Task: estimate the transition-state theory on rev-vdW-DF2//r2SCAN+rVV10 result for the reaction AsH2* → AsH* + H* (decomposition of an adsorbed fragment; the group's H moves to a surface As atom that is three or more bonds from its site, and its As atom bonds to a surface Ga atom that is two bonds from its site) at a threefold atom at the trench's edge and the dimer atom that it bears (Ga-AsH2 and As-H) on GaAs (001) (beta2(2x4) reconstruction, otherwise clean) (periodic surface cell, 2.55 nm²) (remark: r2SCAN+rVV10 missed its lab check on barriers).
Answer: log10 of the rate constant of crossing the barrier in s⁻¹ (400 °C) 3.3, log10 of the rate constant of crossing the barrier in s⁻¹ (550 °C) 5.0 and log10 of the rate constant of crossing the barrier in s⁻¹ (700 °C) 6.1

Q: What does transition-state theory on optB88-vdW//r2SCAN+rVV10 give for the reaction O-H* + RuCpEt(CO)2 → O-RuEt(CO)2* + CpH (RuCpEt(CO)2 = dicarbonyl(cyclopentadienyl)(ethyl)ruthenium) at a full inhibitor layer of (dimethylamino)trimethylsilane (bound by SiMe3(NMe2) + H* → SiC3H9* + C2H7N; 2.8 per nm²), less one molecule per cell, on a-SiO2 with an OH site density of 4.1 sites/nm² (1.45 nm² periodic slab, gas held at 10 Pa) (remark: not checked against measurements; one patch of a glass that a learned potential made; the slab has a lower form; with estimated vibrations)?
A: The log10 of the net rate per site in s⁻¹, ignoring competing reactions (150 °C) is -12.7, the log10 of the net rate per site in s⁻¹, ignoring competing reactions (250 °C) is -10.0 and the log10 of the net rate per site in s⁻¹, ignoring competing reactions (350 °C) is -8.2.

Q: What does PBE0-D3(BJ)//ωB97X-D3(BJ) give for the gas-phase dissociative ionization e⁻ + tBuCHO → (CH3)3CCO + H⁺ + 2 e⁻ (parent molecule: 2,2-dimethylpropanal)?
A: The thermochemical threshold energy at 0 K is 17.29 eV.

Task: estimate the scalar-relativistic r2SCAN result for a neutral Ca atom interacting with a neutral Sc atom in vacuum (lowest potential curve found, separated-atom asymptote set to zero) (remark: not checked against measurements).
Answer: interaction energy (1.1 Å apart) 57.67 eV, interaction energy (1.2 Å apart) 39.21 eV, interaction energy (1.3 Å apart) 26.73 eV, interaction energy (1.4 Å apart) 18.12 eV, interaction energy (1.5 Å apart) 12.18 eV and interaction energy (1.6 Å apart) 8.139 eV

Task: estimate the RPBE at r2SCAN's lattice result for the B–C complex (B_Si–C_i) in 4H-silicon carbide (4H polytype, charge 0, Cs symmetry, local vibrational mode: the highest of 5, shared by the defect's B and C).
Answer: harmonic wavenumber 1359 cm-1

Q: What does PBE0-D3(BJ)//ωB97X-D3(BJ) give for the gas-phase dissociative electron attachment e⁻ + MoCpCl → MoCp + Cl⁻ (remark: not checked against measurements)?
A: The thermochemical threshold energy at 0 K is 1.76 eV.

Task: estimate the B3LYP-D4/C-PCM result for the scission of the Ga-N bond in [Ga(OH)3-NH2]⁻ (a model cluster for GaN in alkaline media) by HF2⁻ in aqueous solution (extra explicit waters: 3, etchant: 1 M, path: new group binds to the metal first) (remark: this method missed its lab check; continuum solvation is poor at so high a charge; the metal has fewer neighbors than in many solids, so may react far more easily than its film; the metal may hold too few waters; ωB97M-V's barriers on metals are below measured ones).
Answer: Gibbs energy rise at 25 °C (between the two points that set ωB97M-V's barrier) 16.7 kJ/mol

Task: estimate the harmonic transition-state theory on rev-vdW-DF2 result for surface decomposition of WO(OH)* to WO2* + H* on the Si termination of tetragonal-phase WSi2(112) (remark: this method missed its lab check on barriers; the surface itself rearranges).
Answer: log10 of the backward rate constant in s⁻¹ (300 °C, per site at unit coverages) 0.9

Task: estimate the transition-state theory on rev-vdW-DF2//r2SCAN+rVV10 result for the reaction AlEt3 → C6H14Al* + H* (by C-H scission; AlEt3 = triethylaluminium) on pristine Cu(111) (0.88 nm² periodic slab, gas held at 10 Pa) (remark: this method missed its lab check on sticking probabilities; crowded by its periodic images).
Answer: Arrhenius activation energy of the reaction from the adsorbed state (250 °C) 0.80 eV, log10 of the rate constant of the reaction from the adsorbed state in s⁻¹ (250 °C) 5.6, log10 of the reverse rate constant in s⁻¹ (250 °C) 8.1 and log10 of the reaction probability per collision (250 °C) -3.4

Task: estimate the GGA-PBEsol result for H diffusing interstitially in zinc blende aluminum arsenide (F-43m) (path: the lowest for long-range travel, charge +1) (remark: not checked against measurements).
Answer: lowest principal value of the saddle's elastic dipole less the ground state's orientation average (positive if it expands the crystal) -6.2 eV, middle principal value of the saddle's elastic dipole less the ground state's orientation average (positive if it expands the crystal) -1.8 eV and highest principal value of the saddle's elastic dipole less the ground state's orientation average (positive if it expands the crystal) -1.4 eV

Task: estimate the LAK + Landauer transport result for Cl in the Σ11 (332) symmetric grain boundary with a [1-10] tilt axis in bcc Mo (interstitial solute, areal density 4.3 nm⁻²) (remark: the same calculation in r2SCAN missed its lab check on pure metals' clean boundaries; may not be converged).
Answer: specific resistance added to the clean boundary's 0.124 fΩ m², specific resistance 1.08 fΩ m², mean electron reflection probability 55.6 % and Landauer conductance per area 0.5138 ×10¹⁵ S/m²

Q: What does RPBE give for silicon atom replacing aluminum at the Σ3 [1-10](112) symmetric tilt grain boundary in NiAl of CsCl type (areal solute density 1/0.80 nm⁻²) (remark: not checked against measurements)?
A: The Rice-Wang change in the work of separation per solute atom (negative if embrittling) (solute at its most stable site on either fracture surface) is -0.35 eV.

Task: estimate the HSE06 (relaxed in HSE06) result for O-vacancy defect in low-density a-InGaZnO4 (5.24 g cm⁻³) (sample-averaged, EF = CBM, ½O2 reference) (remark: a learned potential made the glass; not checked against measurements).
Answer: lowest formation energy plus long-range migration barrier (charge +2) 4.15 eV

Task: estimate the r2SCAN+rVV10 result for an adatom of H on free-standing puckered monolayer GeS (remark: such values missed their lab check).
Answer: transition level above valence band (+1/-1) 1.13 eV, transition level below conduction band (+1/-1) 0.85 eV and transition level relative to the vacuum level (+1/-1) -4.21 eV

Task: estimate the optB88-vdW//rev-vdW-DF2 result for the reaction 3 Rh(CH2CHCH2)3(g) + 4/3 Si3H8(g) → Rh3Si4(s) + 9 CH3CHCH2(g) + 5/6 H2(g) (remark: this method missed its lab check, putting depositions too far uphill).
Answer: electronic reaction energy -11.17 eV, reaction free energy with each gas at 1 bar (200 °C) -15.01 eV, reaction free energy with each gas at 1 bar (300 °C) -15.89 eV and reaction free energy with each gas at 1 bar (400 °C) -16.75 eV

Q: What does scalar-relativistic Hartree-Fock give for a neutral P atom interacting with a neutral Ga atom in vacuum (classical trajectories on the repulsive branch of the lowest potential curve found, at the stated c.m. energy) (remark: not checked against measurements)?
A: The momentum-transfer cross section (at 100 eV) is 3.16 Å², the momentum-transfer cross section (at 300 eV) is 1.83 Å², the momentum-transfer cross section (at 1000 eV) is 0.954 Å² and the momentum-transfer cross section (at 3000 eV) is 0.446 Å².

Task: estimate the DD-RSH-CAM result for Pt on Ta's site in B-Ta2O5 (C2/c) (remark: the carriers may be the host's own; a charge may not be stable; a further charge may be stable).
Answer: highest stable charge 3 e

Task: estimate the scalar-relativistic MP2 result for a neutral Na atom interacting with a neutral Ni atom in vacuum (lowest electronic state found, head-on collision, vs. center-of-mass energy) (remark: not checked against measurements).
Answer: distance of closest approach (at 1 eV) 1.757 Å, distance of closest approach (at 3 eV) 1.586 Å, distance of closest approach (at 10 eV) 1.323 Å, distance of closest approach (at 100 eV) 0.851 Å, distance of closest approach (at 300 eV) 0.624 Å and distance of closest approach (at 1000 eV) 0.4212 Å

Task: estimate the HSE result for the vacancy–H complex (V_Ga–H_i) in β-gallium oxide (C2/m) (charge -1, spin 1/2, on the Ga site with 4 O at a mean 1.84 Å, about Cs symmetry, nucleus: Ga with 6 O at 1.95 to 2.05 Å, part of the defect, 3.66 Å from the atom with the most spin) (remark: the isotropic part lacks core polarization).
Answer: principal ⁶⁹Ga hyperfine value (smallest in size) -0.93 MHz, principal ⁶⁹Ga hyperfine value (middle in size) -2.08 MHz and principal ⁶⁹Ga hyperfine value (largest in size) -2.13 MHz

Q: What does CCSD(T)//ωB97X-D3(BJ) give for the gas-phase dissociation PH2(NEtMe) → PH2 + NEtMe (remark: not checked against measurements)?
A: The bond dissociation energy at 0 K is 2.78 eV.

Q: What does RPBE//rev-vdW-DF2 give for the reaction Ru(EtCp)2* + O* → Ru(cyclo[C(CHCH3)CHCHCHCH])(EtCp)* + OH* on Ru(0001) precovered with 5.0 O per nm² (cell cross-section 1.59 nm^2) (remark: no saddle, and the path may rise further)?
A: The energy of the proposed path's top above the separately adsorbed reactants is 1.44 eV.

Task: estimate the r2SCAN+rVV10 result for SiH2Cl2* on rutile TiO2(110) chlorinated with 2.6 on-top and 2.6 bridging Cl per nm² (non-dissociative adsorption, θ = 0.87 nm⁻²) (remark: at best metastable, as a reacted form is lower in r2SCAN+rVV10).
Answer: shortest bond from adsorbate Cl to surface Ti 2.90 Å, largest change in Si-Cl bond length on adsorption 0.028 Å and largest change in Si-H bond length on adsorption -0.008 Å

Q: What does RPBE + defect scattering theory give for off-center N on the Si site in pentamolybdenum trisilicide (I4/mcm) (Wyckoff position 8h, occupied by Si) (remark: not checked against measurements)?
A: The residual resistivity in the dilute limit (averaged over directions) is 42.2 μΩ cm per at.%.

Task: estimate the PBE0-D3(BJ) result for gaseous [BiI3]2.
Answer: shortest Bi-I distance (centre to ligand) 2.813 Å, longest Bi-I distance (centre to ligand) 3.659 Å, intrinsic atomic orbital charge on the central Bi 0.69 e, Bader charge on the central Bi 1.09 e and distance between the two central atoms 4.182 Å